compound  symmetry  case  method  result
AlCu2InO4  P-3m1  -0.8% biaxial strain in the (0001) plane  DFT-PBEsol  strain energy 1.440 meV atom⁻¹; mean in-plane stress (negative in compression) -1.917 GPa
BiSmCuO4  I4mm  -  MACE-MPA-0 (machine-learned potential)  V/N 14.0 Å³/atom